At the optB88-vdW//rev-vdW-DF2 level, the reaction Co(tmeda)Cl2* → Co(tmeda)Cl* + Cl* on Si-terminated CoSi2(111) precovered with 16.1 Si per nm² (1.49 nm² cell, tmeda: tetramethylethylenediamine) (remark: the same calculation in rev-vdW-DF2 missed its lab check on clean surfaces' barriers; no saddle, as the path falls straight to the products; a reactant or product has no intact minimum) shows an energy of the proposed path's top relative to the gas-phase reactant of -2.15 eV.
According to r²SCAN+rVV10//rev-vdW-DF2, the reaction Si3H8* → SiH3SiH2SiH2* + H* on Si-terminated NbSi2(10-12) precovered with 6.5 Br per nm² (1.53 nm² cell) (remark: the same calculation in rev-vdW-DF2 missed its lab check on clean surfaces' barriers; the surface itself rearranges; the layer rearranges into a higher form than its reference, and a lower one may exist; the barrier may be far too high, as the top wasn't joined to the reactant; getting through the layer probably has a higher barrier; no saddle, as the path falls straight to the products) has an energy of the proposed path's top relative to the gas-phase reactant of 0.10 eV.